First-principles data

- Cs2MgPu2S6 (C2/m): r²SCAN+rVV10 shifted to the HSE06 gap direct-transition absorption coefficient α(589 nm) 12 per μm
- SiTe (silicon monotelluride) (Cmc21): r²SCAN+rVV10 shifted to the HSE06 gap direct-transition absorption coefficient α(589 nm) 18 per μm
- OsBr6F2 (P21/c): r²SCAN+rVV10 shifted to the HSE06 gap direct-transition absorption coefficient α(589 nm) 18 per μm
- Na4NiRhO6 (C2): r²SCAN+U shifted to the HSE06 gap direct-transition absorption coefficient α(589 nm) 44 per μm
- AgBrF3 (P1): r²SCAN+rVV10 shifted to the HSE06 gap direct-transition absorption coefficient α(589 nm) 41 per μm
- SrCrAtO6 (P312): r²SCAN shifted to the HSE06 gap direct-transition absorption coefficient α(589 nm) 48 per μm
- Cs2PdPo2 (Immm): r²SCAN+rVV10 shifted to the HSE06 gap direct-transition absorption coefficient α(589 nm) 39 per μm
- CaMoO3 (P21/c): r²SCAN+U shifted to the HSE06 gap direct-transition absorption coefficient α(589 nm) 30 per μm
- NiTiAsO6 (P-31c): r²SCAN+U shifted to the HSE06 gap direct-transition absorption coefficient α(589 nm) 27 per μm
- LaIr2O6 (P-31m): r²SCAN shifted to the HSE06 gap direct-transition absorption coefficient α(589 nm) 7.3 per μm
- K3NaCu2P2 (Pm): r²SCAN shifted to the HSE06 gap direct-transition absorption coefficient α(589 nm) 4.7 per μm
- KBeInF4 (P21/m): r²SCAN+rVV10 shifted to the HSE06 gap direct-transition absorption coefficient α(589 nm) 14 per μm